formula & case & functional & remark & isotropic ¹⁷O hyperfine coupling [MHz] & principal ¹⁷O hyperfine value (smallest in size) [MHz] & principal ¹⁷O hyperfine value (middle in size) [MHz] & principal ¹⁷O hyperfine value (largest in size) [MHz] \\
\hline
InGaZnO4 in the amorphous state & O atom (neighbours Zn at 1.92 Å (which has 4 O), In at 2.06 Å (5 O), In at 2.18 Å (6 O); 2.48 Å from the defect) at interstitial H (charge 0; as H on metal; nearest metals Zn at 1.7 Å, Zn at 1.8 Å, In at 2.4 Å, Zn at 2.5 Å and In at 3.2 Å) & r2SCAN & a learned potential made the glass; this form is never the stable one in HSE06 & -19.9 & -1.0 & -1.6 & -57.1 \\